Calculated properties

(110)-oriented Sc2PdAu surface (No. 123), film thickness 4.7 Å | HISS (remark: doubtful: it includes the strain energy of another functional's geometry) | surface energy σ 1.21 J m-2
(11-20)-oriented HfV3C4 surface (No. 166), film thickness 4.5 Å | hybrid DFT (HSE06) (remark: doubtful: it includes the strain energy of another functional's geometry) | surface energy σ 3.35 J m-2